Simulation summary

Formula & System & Method & Remark & Result \\
\hline
pristine TiN (100) facet & surface Ti atom (bonded to 5 N, and to C of the adsorbate; 0.1 Å below the adsorbate-free surface's top heavy atom; one of 2 alike) beside intact adsorbed BMe3, surface coverage 0.86 nm⁻² & r2SCAN on r2SCAN+rVV10 geometries & - & atoms-in-molecules (AIM) charge on Ti in the ground state 1.82 e; Bader charge on Ti in the core-hole state, including the charge of the hole 1.45 e; initial-state ΔBE(Ti 2p3/2) range across like atoms (max − min) 0.07 eV \\
pristine (101) facet of anatase TiO2 & surface Ti atom (bonded to 4 O, and to N of the adsorbate; 0.9 Å below the adsorbate-free surface's top heavy atom) beside the adsorbed product of the step Hf(NMe2)3* → Hf(NMe2)2* + NMe2* (earlier: Hf(NMe2)4 dissociates at its bond to NMe2), surface coverage 0.86 nm⁻² & r2SCAN on r2SCAN+rVV10 geometries & the product may have lower forms; less sure, as electrons probably drifted into a level that the hole pulls down & Bader charge on Ti in the core-hole state, including the charge of the hole 1.98 e \\